Calculations on an In atom (bonded to 6 O; 2.56 Å from the defect) at interstitial H (charge -1; as a hydroxyl; nearest metals Zn at 2.2 Å, In at 2.6 Å, Ga at 2.6 Å, In at 2.7 Å and In at 2.8 Å) in amorphous InGaZnO<sub>4</sub> quenched at 3 K/ps with HSE06 on r²SCAN geometries (remark: such values missed their lab check, which had only other elements; a learned potential made the glass; metals trap two of the electrons, and in HSE06 such forms are almost never as stable as charge +1; includes a lasting rearrangement of the glass) yield a ¹¹⁵In quadrupolar coupling constant C_Q of 64 MHz.
With r²SCAN, we obtain for an In atom (bonded to 6 O; 3.52 Å from the defect) at an O vacancy holding one H (charge +1; as H on metal; the missing O was bonded to 2 In and 2 Zn; nearest metals In at 1.9 Å, Zn at 2.5 Å, In at 2.6 Å, Zn at 3.0 Å and Zn at 3.4 Å) in amorphous In-Ga-Zn oxide (In:Ga:Zn = 1:1:2) (remark: such values missed their lab check, which had only other elements; a learned potential made the glass; the sign means little, as η is near 1) a ¹¹⁵In quadrupolar coupling constant C_Q of -185 MHz and a quadrupolar asymmetry parameter η<sub>Q</sub> of 0.97.
Calculations on an In atom (bonded to 6 O at 2.11 to 2.31 Å) (the 3rd highest in coupling of 3 such) in amorphous In<sub>2</sub>O<sub>3</sub> (a-In<sub>2</sub>O<sub>3</sub>) (defect-free, melt-quenched sample 3) with HSE06 on r²SCAN geometries (remark: such values missed their lab check, which had only other elements; a learned potential made the glass) yield a ¹¹⁵In quadrupolar coupling constant C_Q of -137 MHz.